Simulation summary

Compound; Case; Functional; Remark; Isotropic hyperfine coupling constant of ¹⁷⁷Hf [MHz]; ¹⁷⁷Hf anisotropic hyperfine parameter b (A∥ = a + 2b) [MHz]
monoclinic HfO₂; nitrogen–tantalum defect pair (N_{O}–Ta_{Hf}), charge +1, spin 1/2, on the O site with 3 Hf at a mean 2.08 Å, about C1 symmetry, nucleus: Hf with 6 O at 2.05 to 2.24 Å and 1 N at 2.16 Å, 2.16 Å from the atom with the most spin; DD-PBE0 on HSE06 geometries; "hardly checked against measurements for such a metal; this charge is never the stable one; the isotropic part lacks core polarization"; -19.0; 1.24